Relaxed structures from a DFT study of interstitial B at the C core of the basal 30° Shockley partial in SiC (P63mc)

They can include metastable forms and reference structures, such as a clean host or a free molecule. Learned potentials proposed many of the starting structures, and made any amorphous part.

The defect in the dipole's cell (BC448Si448, charge +1), relaxed in r2SCAN:
897
Lattice="19.1785 -20.1684 -0.681 18.2296 20.1684 0.7312 0 0 12.3107" pbc="T T T"
Si 20.823 -2.201 0.132
C 15.374 -0.347 0.068
C 17.267 -17.958 0.194
Si 20.83 -17.332 0.197
C 20.901 -5.355 0.243
Si 19.112 -4.733 0.231
C 19.057 -2.838 0.158
C 24.435 -2.8 0.184
Si 15.498 -2.234 0.195
Si 26.211 -2.136 0.196
C 15.549 -15.436 0.288
C 20.883 -15.442 0.25
Si 19.108 -14.81 0.261
C 19.138 -12.915 0.293
C 24.493 -12.919 0.313
Si 15.583 -12.292 0.327
Si 20.921 -12.289 0.292
C 15.593 -10.407 0.328
C 20.931 -10.398 0.303
Si 17.37 -9.777 0.305
Si 22.713 -9.76 0.323
C 17.364 -7.883 0.288
C 22.708 -7.86 0.317
Si 15.586 -7.27 0.305
Si 20.921 -7.245 0.284
C 15.567 -5.381 0.279
Si 13.79 -4.771 0.322
Si 24.476 -4.695 0.277
C 13.741 -2.864 0.291
C 13.804 -12.905 0.368
Si 26.281 -12.298 0.356
C 10.256 -10.389 0.434
C 26.284 -10.398 0.381
Si 12.037 -9.778 0.382
Si 28.068 -9.765 0.445
C 12.035 -7.892 0.367
Si 10.256 -7.286 0.43
Si 26.285 -7.209 0.39
C 10.257 -5.404 0.447
C 26.283 -5.298 0.357
C 28.067 -7.855 0.473
Si 8.48 -4.786 0.526
Si 29.896 -4.699 0.542
Si 10.255 -2.384 0.492
C 31.674 -5.352 0.596
C 8.489 -2.895 0.59
C 29.941 -2.802 0.604
C 10.298 -0.478 0.605
C 3.229 -2.84 0.676
Si 5.006 -2.215 0.667
Si 31.754 -2.193 0.691
C 5.093 -0.32 0.757
C 31.879 -0.298 0.839
Si 3.331 0.315 0.78
Si 8.601 0.288 0.77
Si 35.42 0.32 0.841
Si 30.142 0.343 0.911
C 3.423 2.205 0.875
Si 7.019 2.813 0.942
C 8.814 2.15 0.99
C 30.2 2.242 1.027
Si 33.736 2.843 0.963
C 7.073 4.702 0.993
Si 5.287 5.35 0.964
Si 28.478 2.971 1.143
Si 10.679 5.291 1.102
Si 32.015 5.372 1.072
C 10.684 7.205 1.113
C 12.465 4.614 1.203
C 28.488 4.828 1.165
Si 26.708 5.421 1.241
C 26.706 7.299 1.235
Si 12.465 7.848 1.188
Si 28.486 7.904 1.177
C 12.462 9.748 1.206
Si 24.927 10.403 1.234
C 24.932 12.288 1.233
Si 12.472 12.922 1.244
B 11.524 -0.344 1.309
C 24.997 2.253 1.314
Si 12.471 2.685 1.261
C 17.86 4.72 1.344
C 23.18 4.754 1.319
Si 16.072 5.342 1.306
Si 21.403 5.373 1.336
C 16.049 7.237 1.268
C 21.382 7.265 1.305
Si 17.825 7.873 1.295
Si 23.153 7.898 1.284
C 17.816 9.761 1.288
C 23.15 9.779 1.269
Si 14.246 10.386 1.254
Si 19.595 10.398 1.292
C 14.253 12.286 1.279
C 19.604 12.292 1.304
Si 17.827 12.913 1.31
Si 23.16 12.912 1.278
C 17.854 14.803 1.343
C 23.18 14.799 1.312
Si 16.082 15.437 1.34
Si 21.413 15.434 1.346
Si 25.075 0.353 1.435
C 14.307 2.146 1.389
C 19.7 2.213 1.419
Si 17.913 2.832 1.412
Si 23.223 2.865 1.368
C 16.134 17.332 1.403
Si 17.923 17.963 1.422
C 23.344 -0.297 1.523
Si 19.808 0.318 1.527
C 18.003 19.859 1.5
C 18.057 -0.328 1.563
Si 14.501 0.277 1.598
C 19.928 -17.959 1.722
Si 18.162 -17.33 1.741
C 16.4 -2.858 1.735
C 21.734 -2.824 1.693
Si 18.159 -2.217 1.684
Si 23.505 -2.181 1.687
C 18.212 -15.44 1.795
Si 16.443 -14.808 1.826
Si 21.782 -14.811 1.799
C 21.813 -12.913 1.829
Si 18.249 -12.293 1.836
C 18.26 -10.405 1.842
Si 20.039 -9.77 1.839
C 20.034 -7.874 1.825
Si 18.253 -7.26 1.82
C 18.232 -5.371 1.783
C 23.585 -5.334 1.819
Si 16.451 -4.753 1.799
Si 21.787 -4.719 1.775
C 27.208 -2.721 1.815
C 16.469 -12.915 1.857
Si 12.922 -12.279 1.918
Si 23.599 -12.288 1.85
C 12.928 -10.401 1.912
C 23.607 -10.393 1.868
Si 14.706 -9.782 1.872
Si 25.391 -9.755 1.911
C 14.703 -7.893 1.854
C 25.388 -7.845 1.918
Si 12.925 -7.288 1.896
Si 23.599 -7.229 1.86
C 12.915 -5.404 1.888
Si 27.193 -4.653 1.902
Si 12.883 -2.384 1.889
C 12.793 -0.492 1.891
Si 9.364 -9.776 1.983
C 9.364 -7.897 1.975
Si 7.59 -7.278 2.037
Si 28.966 -7.223 2.03
C 28.977 -5.318 2.049
Si 11.131 -4.82 1.993
C 11.108 -2.929 2.04
C 7.599 -5.398 2.068
Si 5.836 -4.75 2.124
Si 29.053 -2.159 2.144
Si 32.582 -4.723 2.159
C 5.87 -2.855 2.188
C 32.633 -2.827 2.229
Si 7.644 -2.253 2.168
Si 2.349 -2.207 2.225
Si 34.432 -2.202 2.269
C 7.749 -0.356 2.286
C 2.424 -0.312 2.299
Si 0.666 0.319 2.32
Si 5.98 0.3 2.319
Si 27.635 0.55 2.348
C 34.52 -0.307 2.368
Si 32.761 0.328 2.404
Si 4.326 2.83 2.435
C 29.274 -0.294 2.456
C 6.105 2.187 2.451
C 32.843 2.218 2.497
C 4.383 4.72 2.488
Si 9.755 2.735 2.611
Si 31.09 2.86 2.568
C 9.781 4.645 2.615
C 31.122 4.749 2.617
Si 7.987 5.318 2.554
C 8.002 7.226 2.579
Si 9.787 7.851 2.643
C 27.618 2.369 2.706
Si 29.368 5.417 2.696
C 13.365 7.207 2.733
C 29.374 7.296 2.708
C 9.785 9.754 2.672
Si 11.567 10.391 2.736
Si 25.851 2.918 2.824
C 15.179 4.695 2.839
C 25.825 4.792 2.798
Si 13.379 5.297 2.753
Si 24.052 5.398 2.843
C 18.719 7.252 2.84
C 24.041 7.283 2.821
Si 15.147 7.855 2.793
Si 20.492 7.884 2.841
Si 25.816 7.904 2.78
C 15.139 9.75 2.798
C 20.485 9.77 2.829
C 25.814 9.78 2.765
Si 16.923 10.39 2.825
Si 22.262 10.404 2.813
C 11.569 12.298 2.767
C 16.931 12.287 2.843
C 22.27 12.293 2.819
Si 15.152 12.913 2.829
Si 20.496 12.915 2.844
C 11.587 2.087 2.852
C 22.355 2.23 2.925
Si 15.226 2.81 2.922
Si 20.576 2.847 2.944
C 20.524 4.735 2.885
Si 18.744 5.358 2.876
C 15.179 14.805 2.863
C 20.52 14.803 2.878
Si 18.75 15.435 2.892
C 26.054 -0.247 2.989
Si 22.45 0.335 3.041
C 17.028 2.196 2.958
C 18.798 17.33 2.951
C 15.427 -0.352 3.13
C 20.703 -0.313 3.085
Si 17.168 0.303 3.085
C 19.058 -2.839 3.237
Si 20.822 -2.201 3.211
C 17.267 -17.958 3.271
Si 20.826 -17.33 3.275
C 20.881 -15.44 3.328
Si 19.107 -14.809 3.339
C 20.901 -5.356 3.322
Si 19.113 -4.735 3.31
C 24.45 -2.787 3.26
Si 15.523 -2.244 3.273
Si 26.239 -2.117 3.28
C 15.55 -15.436 3.365
C 13.804 -12.906 3.446
C 19.137 -12.914 3.371
C 24.495 -12.92 3.39
Si 15.584 -12.294 3.405
Si 20.921 -12.289 3.37
Si 26.284 -12.303 3.433
C 15.594 -10.41 3.405
C 20.931 -10.398 3.381
Si 17.372 -9.78 3.383
Si 22.712 -9.762 3.401
C 12.036 -7.903 3.446
C 17.371 -7.889 3.365
C 22.707 -7.862 3.395
Si 15.595 -7.281 3.384
Si 20.922 -7.246 3.363
C 15.583 -5.398 3.357
C 26.285 -5.298 3.433
Si 13.808 -4.809 3.417
Si 24.482 -4.689 3.355
C 13.789 -2.928 3.391
Si 11.756 0.261 3.445
C 10.255 -10.391 3.514
C 26.286 -10.401 3.458
Si 12.037 -9.784 3.46
Si 28.069 -9.766 3.521
C 28.067 -7.855 3.55
Si 10.252 -7.306 3.508
Si 26.286 -7.209 3.466
C 10.248 -5.439 3.529
Si 8.478 -4.799 3.61
Si 29.895 -4.7 3.625
C 31.674 -5.352 3.674
C 8.478 -2.919 3.679
C 29.937 -2.804 3.694
Si 10.236 -2.348 3.654
Si 4.99 -2.219 3.743
C 3.217 -2.844 3.751
Si 31.749 -2.188 3.776
C 5.058 -0.323 3.824
C 31.86 -0.294 3.935
Si 3.311 0.316 3.851
Si 8.571 0.265 3.89
Si 35.421 0.32 3.918
Si 30.102 0.351 4.007
C 3.416 2.206 3.953
Si 7.019 2.811 4.025
Si 33.736 2.844 4.04
Si 5.289 5.349 4.042
C 8.801 2.139 4.084
C 30.203 2.24 4.111
C 7.074 4.7 4.072
Si 32.015 5.372 4.149
C 10.2 -0.52 4.223
Si 28.473 2.927 4.23
C 28.484 4.803 4.247
Si 10.69 5.3 4.18
C 10.685 7.21 4.189
C 12.494 4.678 4.293
Si 26.71 5.415 4.32
C 16.047 7.237 4.343
C 26.706 7.296 4.312
Si 12.469 7.847 4.261
Si 28.485 7.904 4.255
C 12.463 9.747 4.281
C 23.149 9.778 4.347
Si 14.247 10.386 4.331
Si 24.926 10.4 4.312
C 24.93 12.284 4.313
Si 12.473 12.922 4.322
C 24.996 2.262 4.388
Si 12.543 2.796 4.381
Si 23.223 2.866 4.443
C 17.86 4.721 4.42
C 23.179 4.754 4.396
Si 16.072 5.342 4.381
Si 21.402 5.373 4.413
C 21.381 7.265 4.383
Si 17.825 7.873 4.371
Si 23.152 7.897 4.361
C 17.816 9.762 4.366
Si 19.596 10.398 4.37
C 14.253 12.287 4.356
C 19.604 12.292 4.382
Si 17.827 12.913 4.387
Si 23.158 12.909 4.356
C 17.854 14.803 4.421
C 23.175 14.793 4.389
Si 16.082 15.436 4.418
Si 21.409 15.431 4.423
Si 25.114 0.37 4.496
C 14.355 2.179 4.47
C 19.703 2.213 4.497
Si 17.916 2.833 4.488
C 16.134 17.332 4.48
Si 17.922 17.963 4.5
C 18.061 -0.326 4.647
C 23.364 -0.288 4.584
Si 19.811 0.319 4.608
C 18.002 19.858 4.578
Si 14.56 0.288 4.654
C 19.926 -17.959 4.801
Si 18.161 -17.33 4.819
C 16.409 -2.856 4.819
C 21.738 -2.82 4.769
Si 18.164 -2.215 4.766
Si 23.51 -2.173 4.76
C 12.873 -0.394 4.772
C 18.211 -15.44 4.873
Si 16.442 -14.808 4.905
Si 21.781 -14.808 4.877
C 16.468 -12.915 4.937
C 21.813 -12.912 4.907
Si 18.249 -12.293 4.915
Si 23.601 -12.29 4.928
C 18.26 -10.406 4.921
C 23.608 -10.394 4.946
Si 20.039 -9.77 4.918
C 14.71 -7.904 4.933
C 20.034 -7.875 4.904
Si 18.254 -7.26 4.898
Si 23.6 -7.229 4.936
C 18.234 -5.371 4.863
C 23.586 -5.334 4.893
Si 16.454 -4.753 4.88
Si 21.789 -4.717 4.852
C 27.199 -2.73 4.896
Si 12.892 -2.295 4.911
Si 12.923 -12.279 4.996
C 12.929 -10.401 4.992
Si 14.709 -9.787 4.951
Si 25.392 -9.756 4.988
C 25.389 -7.845 4.995
Si 12.933 -7.307 4.976
C 12.933 -5.441 4.967
Si 11.161 -4.857 5.048
Si 27.19 -4.657 4.981
Si 9.363 -9.777 5.065
C 9.364 -7.898 5.061
Si 7.588 -7.28 5.118
Si 28.966 -7.225 5.108
C 7.592 -5.404 5.148
C 28.975 -5.322 5.128
C 11.18 -3.023 5.066
Si 5.829 -4.755 5.201
Si 32.584 -4.725 5.236
Si 7.601 -2.251 5.233
Si 29.024 -2.148 5.223
C 5.845 -2.867 5.263
C 32.638 -2.829 5.304
Si 2.349 -2.208 5.306
Si 34.435 -2.202 5.346
C 7.606 -0.356 5.337
C 2.425 -0.312 5.383
C 34.528 -0.308 5.444
Si 0.665 0.318 5.401
Si 5.915 0.307 5.391
C 29.162 -0.263 5.517
Si 32.774 0.329 5.473
C 6.091 2.192 5.527
Si 4.321 2.836 5.512
C 32.847 2.219 5.575
Si 31.094 2.862 5.642
C 4.381 4.724 5.565
Si 7.994 5.317 5.63
Si 9.79 2.746 5.672
C 9.791 4.655 5.688
C 31.124 4.751 5.694
C 8.004 7.226 5.657
Si 9.788 7.854 5.719
C 9.785 9.757 5.749
C 27.589 2.373 5.779
Si 13.395 5.332 5.844
Si 29.369 5.419 5.766
C 13.371 7.229 5.816
C 29.375 7.296 5.783
C 25.814 9.78 5.844
Si 11.569 10.392 5.813
C 11.57 12.298 5.844
C 10.247 -0.523 5.946
C 11.639 2.147 5.901
Si 25.836 2.929 5.899
C 15.188 4.71 5.923
C 25.819 4.799 5.878
Si 24.048 5.401 5.921
C 18.718 7.253 5.918
C 24.039 7.285 5.899
Si 15.152 7.864 5.872
Si 20.492 7.884 5.919
Si 25.815 7.904 5.857
C 15.143 9.755 5.876
C 20.485 9.77 5.908
Si 16.925 10.392 5.902
Si 22.262 10.403 5.892
C 16.933 12.289 5.92
C 22.27 12.293 5.898
Si 15.153 12.913 5.906
Si 20.496 12.915 5.923
C 15.18 14.805 5.94
C 25.948 -0.284 6.046
C 17.041 2.202 6.04
C 22.358 2.23 6.004
Si 15.247 2.824 6.003
Si 20.577 2.847 6.023
C 20.525 4.735 5.963
Si 18.743 5.359 5.955
C 20.519 14.802 5.957
Si 18.75 15.435 5.971
C 18.797 17.33 6.03
Si 22.461 0.336 6.112
Si 27.59 0.554 6.141
C 15.434 -0.341 6.218
C 20.712 -0.312 6.163
Si 11.886 0.26 6.182
Si 17.172 0.308 6.172
C 19.061 -2.837 6.318
C 24.434 -2.799 6.34
Si 15.517 -2.231 6.35
Si 20.826 -2.2 6.289
C 17.266 -17.958 6.35
Si 20.825 -17.33 6.353
C 15.549 -15.436 6.444
C 20.88 -15.441 6.405
Si 19.107 -14.809 6.417
C 19.138 -12.914 6.449
Si 20.921 -12.289 6.448
C 17.367 -7.885 6.444
Si 20.922 -7.245 6.441
C 15.575 -5.387 6.435
C 20.903 -5.355 6.399
Si 19.115 -4.733 6.389
Si 24.476 -4.695 6.433
C 13.771 -2.887 6.442
Si 26.211 -2.136 6.352
C 13.804 -12.906 6.525
C 24.497 -12.922 6.467
Si 15.583 -12.293 6.485
Si 26.284 -12.301 6.509
C 15.593 -10.408 6.487
C 20.931 -10.398 6.459
C 26.286 -10.399 6.535
Si 12.036 -9.782 6.541
Si 17.371 -9.778 6.461
Si 22.713 -9.76 6.478
C 12.033 -7.9 6.526
C 22.708 -7.86 6.472
Si 15.59 -7.272 6.461
Si 26.286 -7.209 6.544
C 26.282 -5.298 6.512
Si 13.799 -4.778 6.481
Si 10.259 -2.325 6.533
C 10.255 -10.392 6.593
Si 28.069 -9.764 6.599
C 28.067 -7.854 6.628
Si 10.254 -7.291 6.591
C 10.254 -5.416 6.604
Si 8.483 -4.783 6.675
Si 29.896 -4.699 6.697
C 8.494 -2.902 6.721
C 31.674 -5.352 6.751
C 3.22 -2.844 6.833
C 29.941 -2.802 6.759
Si 4.994 -2.218 6.824
Si 31.754 -2.193 6.846
Si 8.657 0.251 6.78
C 5.057 -0.324 6.919
Si 3.312 0.316 6.942
C 31.88 -0.298 6.994
Si 35.419 0.32 6.999
C 3.415 2.206 7.031
Si 30.142 0.343 7.067
C 8.841 2.121 7.133
Si 7.037 2.796 7.089
Si 33.736 2.844 7.119
C 7.083 4.691 7.145
Si 5.294 5.344 7.117
C 30.2 2.242 7.182
Si 32.014 5.372 7.228
Si 28.478 2.971 7.298
C 28.488 4.828 7.321
Si 10.694 5.309 7.256
C 10.686 7.218 7.266
Si 12.47 7.857 7.342
Si 28.485 7.902 7.334
Si 12.544 2.815 7.435
C 12.499 4.699 7.37
Si 26.708 5.42 7.397
C 16.049 7.243 7.424
C 26.706 7.298 7.391
Si 23.152 7.898 7.44
C 12.464 9.754 7.36
C 17.817 9.763 7.444
C 23.149 9.779 7.426
Si 14.249 10.389 7.409
Si 19.596 10.399 7.448
Si 24.926 10.401 7.392
C 14.254 12.289 7.434
C 24.931 12.286 7.395
Si 12.473 12.922 7.399
Si 23.159 12.91 7.437
C 14.352 2.191 7.543
C 24.996 2.253 7.47
Si 23.222 2.865 7.524
C 17.861 4.724 7.501
C 23.179 4.754 7.475
Si 16.075 5.349 7.464
Si 21.402 5.373 7.493
C 21.381 7.265 7.461
Si 17.826 7.875 7.451
C 19.604 12.292 7.46
Si 17.828 12.914 7.466
C 17.854 14.804 7.5
C 23.177 14.794 7.472
Si 16.082 15.437 7.496
Si 21.41 15.432 7.503
Si 25.075 0.353 7.592
C 19.704 2.215 7.577
Si 17.918 2.836 7.571
C 16.133 17.332 7.56
Si 17.922 17.963 7.58
C 12.761 -0.372 7.726
C 18.062 -0.323 7.728
C 23.344 -0.297 7.68
Si 14.509 0.3 7.711
Si 19.812 0.32 7.688
C 18.002 19.858 7.66
Si 18.16 -2.213 7.844
Si 23.505 -2.181 7.844
C 19.928 -17.959 7.879
Si 18.162 -17.33 7.897
C 18.231 -5.368 7.94
Si 21.787 -4.718 7.932
C 16.402 -2.85 7.896
C 21.734 -2.823 7.851
C 18.212 -15.441 7.951
Si 16.443 -14.808 7.982
Si 21.784 -14.811 7.952
C 16.469 -12.915 8.014
C 21.814 -12.914 7.984
Si 18.249 -12.292 7.993
Si 23.6 -12.288 8.003
C 18.26 -10.404 7.999
C 23.608 -10.393 8.022
Si 14.703 -9.777 8.028
Si 20.039 -9.769 7.995
C 14.698 -7.885 8.009
C 20.033 -7.873 7.982
Si 12.918 -7.273 8.05
Si 18.252 -7.257 7.976
Si 23.599 -7.228 8.015
C 12.904 -5.385 8.036
C 23.585 -5.333 7.975
Si 16.45 -4.746 7.956
C 27.208 -2.72 7.971
Si 12.861 -2.254 7.957
Si 12.922 -12.278 8.075
C 12.927 -10.399 8.071
Si 9.364 -9.772 8.142
Si 25.391 -9.755 8.064
C 9.364 -7.891 8.137
C 25.388 -7.845 8.072
Si 11.128 -4.757 8.119
Si 27.193 -4.653 8.058
C 11.098 -2.835 8.129
Si 7.592 -7.268 8.195
Si 28.966 -7.223 8.185
C 7.605 -5.387 8.226
C 28.977 -5.318 8.205
Si 5.841 -4.745 8.277
Si 32.582 -4.723 8.315
C 5.88 -2.852 8.337
Si 7.659 -2.241 8.294
Si 29.053 -2.159 8.299
C 32.633 -2.826 8.384
Si 2.351 -2.207 8.385
Si 34.432 -2.202 8.425
C 7.784 -0.351 8.364
Si 6.005 0.298 8.44
C 2.426 -0.312 8.466
C 34.52 -0.307 8.525
Si 0.668 0.319 8.482
Si 27.636 0.55 8.503
C 29.274 -0.293 8.611
Si 32.761 0.328 8.56
C 6.11 2.186 8.595
Si 4.33 2.828 8.583
C 4.385 4.719 8.64
C 32.843 2.218 8.653
Si 9.777 2.747 8.735
Si 31.09 2.86 8.723
Si 7.991 5.321 8.705
C 8.002 7.23 8.733
C 9.786 4.659 8.76
C 31.122 4.749 8.773
Si 9.787 7.858 8.796
C 9.785 9.759 8.827
C 11.629 2.167 8.939
C 27.618 2.369 8.861
Si 13.391 5.339 8.922
Si 29.368 5.418 8.852
C 13.371 7.235 8.896
C 29.375 7.296 8.864
Si 25.816 7.905 8.936
C 25.815 9.781 8.922
Si 11.568 10.393 8.892
C 11.57 12.299 8.923
Si 25.85 2.919 8.98
C 15.183 4.713 9.002
C 20.523 4.735 9.043
C 25.825 4.792 8.954
Si 18.742 5.36 9.035
Si 24.052 5.398 8.999
C 18.718 7.253 8.997
C 24.041 7.284 8.977
Si 15.152 7.866 8.952
Si 20.492 7.884 8.998
C 15.143 9.757 8.955
C 20.485 9.771 8.986
Si 16.925 10.393 8.981
Si 22.261 10.404 8.97
C 16.932 12.29 8.998
C 22.269 12.294 8.977
Si 15.153 12.914 8.984
Si 20.496 12.916 9.001
C 15.179 14.806 9.019
C 20.52 14.803 9.036
Si 18.751 15.436 9.05
C 26.055 -0.247 9.145
C 17.03 2.204 9.119
C 22.354 2.23 9.083
Si 15.234 2.826 9.083
Si 20.575 2.848 9.102
C 18.799 17.33 9.109
C 20.7 -0.312 9.246
Si 11.867 0.291 9.154
Si 17.148 0.309 9.241
Si 22.448 0.335 9.2
C 15.395 -0.331 9.285
C 17.267 -17.958 9.427
Si 20.832 -17.333 9.429
C 19.055 -2.836 9.397
C 24.451 -2.786 9.416
Si 15.498 -2.223 9.42
Si 20.82 -2.2 9.369
Si 26.239 -2.117 9.435
C 15.55 -15.436 9.52
C 20.884 -15.442 9.482
Si 19.109 -14.81 9.494
C 19.139 -12.915 9.526
C 24.492 -12.916 9.544
Si 20.922 -12.289 9.525
C 20.931 -10.398 9.536
Si 17.37 -9.776 9.538
C 17.364 -7.882 9.52
C 22.707 -7.861 9.55
Si 15.586 -7.267 9.537
Si 20.921 -7.245 9.519
C 15.568 -5.381 9.51
C 20.9 -5.354 9.478
Si 19.111 -4.732 9.467
Si 24.482 -4.689 9.51
C 13.749 -2.872 9.503
C 13.805 -12.905 9.602
Si 15.583 -12.291 9.561
Si 26.28 -12.297 9.585
C 15.592 -10.405 9.561
C 26.285 -10.397 9.612
Si 12.036 -9.774 9.616
Si 22.713 -9.761 9.555
C 12.034 -7.888 9.601
Si 26.286 -7.209 9.621
C 26.285 -5.298 9.589
Si 13.792 -4.762 9.551
C 10.256 -10.387 9.67
Si 28.069 -9.764 9.677
C 28.067 -7.854 9.706
Si 10.257 -7.275 9.659
C 10.258 -5.391 9.673
Si 10.263 -2.234 9.744
C 31.673 -5.352 9.829
Si 8.492 -4.759 9.758
Si 29.895 -4.7 9.78
C 8.508 -2.866 9.821
C 29.937 -2.804 9.849
C 3.232 -2.839 9.907
Si 5.012 -2.215 9.895
Si 31.749 -2.188 9.931
C 10.315 -0.343 9.925
C 5.109 -0.32 9.977
Si 3.34 0.315 10.008
Si 8.618 0.304 9.953
C 31.859 -0.295 10.09
Si 35.421 0.32 10.075
C 3.426 2.204 10.106
Si 30.102 0.351 10.162
C 8.791 2.176 10.206
Si 7.015 2.823 10.162
Si 33.737 2.844 10.196
C 7.068 4.711 10.221
Si 5.286 5.354 10.194
C 30.203 2.24 10.266
Si 10.682 5.314 10.331
Si 32.016 5.373 10.305
C 10.682 7.22 10.343
Si 28.473 2.927 10.385
C 12.486 4.7 10.444
C 28.484 4.803 10.402
Si 12.468 7.853 10.424
Si 28.486 7.907 10.411
C 12.463 9.751 10.44
C 24.996 2.262 10.544
Si 12.509 2.821 10.489
Si 16.07 5.344 10.544
Si 26.71 5.416 10.475
C 16.047 7.24 10.504
C 21.382 7.266 10.539
C 26.708 7.297 10.468
Si 17.825 7.874 10.529
Si 23.153 7.899 10.517
C 17.816 9.763 10.522
C 23.15 9.78 10.503
Si 14.247 10.388 10.488
Si 19.595 10.398 10.526
Si 24.926 10.404 10.468
C 14.253 12.288 10.512
C 19.604 12.292 10.538
C 24.932 12.289 10.469
Si 12.472 12.922 10.478
Si 17.827 12.914 10.544
Si 23.16 12.914 10.512
C 23.181 14.8 10.546
C 14.325 2.196 10.624
Si 17.91 2.833 10.649
Si 23.223 2.867 10.599
C 17.858 4.722 10.581
C 23.179 4.755 10.552
Si 21.403 5.374 10.57
C 17.854 14.804 10.578
Si 16.082 15.437 10.574
Si 21.414 15.435 10.579
C 16.135 17.332 10.636
C 23.364 -0.289 10.74
Si 25.114 0.37 10.652
C 19.698 2.213 10.656
Si 17.923 17.963 10.657
C 18.003 19.858 10.737
C 12.795 -0.371 10.776
C 18.038 -0.325 10.805
Si 14.49 0.307 10.807
Si 19.798 0.318 10.766
C 21.738 -2.821 10.925
Si 18.149 -2.214 10.92
Si 23.51 -2.173 10.916
C 19.931 -17.96 10.956
Si 18.164 -17.331 10.974
C 18.212 -15.441 11.028
Si 21.783 -14.81 11.031
C 18.227 -5.367 11.017
C 23.585 -5.334 11.049
Si 16.444 -4.745 11.031
Si 21.789 -4.717 11.008
C 16.387 -2.849 10.971
Si 12.866 -2.244 11.037
Si 16.443 -14.808 11.06
C 16.469 -12.914 11.091
C 21.813 -12.913 11.062
Si 18.249 -12.292 11.07
Si 23.599 -12.287 11.083
C 12.928 -10.396 11.146
C 18.259 -10.404 11.075
C 23.608 -10.392 11.101
Si 14.705 -9.778 11.105
Si 20.038 -9.769 11.072
Si 25.391 -9.755 11.143
C 14.702 -7.889 11.087
C 20.031 -7.873 11.059
Si 12.925 -7.28 11.127
Si 18.249 -7.257 11.053
Si 23.599 -7.229 11.091
C 12.917 -5.398 11.113
Si 27.191 -4.657 11.136
C 27.199 -2.731 11.052
Si 12.923 -12.276 11.151
Si 9.366 -9.768 11.216
C 9.368 -7.883 11.209
C 25.389 -7.844 11.15
Si 11.146 -4.795 11.2
C 11.134 -2.918 11.233
Si 7.592 -7.268 11.268
Si 28.965 -7.224 11.264
C 7.604 -5.385 11.297
C 28.975 -5.322 11.284
Si 5.839 -4.744 11.355
Si 32.584 -4.725 11.392
C 5.874 -2.851 11.419
Si 7.642 -2.229 11.384
Si 29.024 -2.148 11.378
C 32.638 -2.83 11.46
Si 2.358 -2.207 11.459
Si 34.434 -2.202 11.501
C 2.441 -0.311 11.535
C 7.739 -0.333 11.499
Si 5.987 0.307 11.542
Si 11.252 0.303 11.489
C 34.527 -0.308 11.599
Si 0.675 0.318 11.555
Si 32.773 0.329 11.629
C 29.162 -0.263 11.672
C 6.106 2.195 11.678
C 32.846 2.219 11.73
Si 4.329 2.833 11.665
C 4.383 4.723 11.719
Si 9.714 2.8 11.799
Si 31.094 2.862 11.797
C 9.76 4.685 11.839
C 31.124 4.751 11.849
Si 7.974 5.337 11.783
C 7.995 7.237 11.812
C 11.502 2.134 11.928
C 27.589 2.373 11.934
Si 29.369 5.42 11.921
C 29.376 7.297 11.937
Si 9.785 7.854 11.876
C 9.784 9.756 11.906
C 25.82 4.799 12.033
Si 13.378 5.31 12.004
C 13.365 7.215 11.979
Si 15.148 7.859 12.031
Si 25.817 7.906 12.012
C 15.14 9.752 12.032
C 25.817 9.784 11.998
Si 11.567 10.392 11.97
Si 22.262 10.405 12.046
C 11.569 12.298 12.001
Si 25.836 2.929 12.054
C 15.176 4.701 12.084
C 20.525 4.735 12.119
Si 18.744 5.359 12.111
Si 24.05 5.402 12.076
C 18.719 7.253 12.074
C 24.041 7.287 12.054
Si 20.493 7.884 12.075
C 20.485 9.771 12.063
Si 16.923 10.391 12.058
C 16.931 12.287 12.076
C 22.27 12.295 12.053
Si 15.153 12.913 12.062
Si 20.496 12.916 12.078
C 15.18 14.804 12.096
C 20.522 14.805 12.112
Si 18.752 15.436 12.126
C 25.949 -0.284 12.2
C 17.02 2.198 12.198
C 22.357 2.23 12.159
Si 15.218 2.813 12.16
Si 20.577 2.846 12.178
C 18.803 17.331 12.185
C 20.708 -0.313 12.316
Si 17.14 0.305 12.329
Si 22.459 0.335 12.266
Si 27.59 0.554 12.297
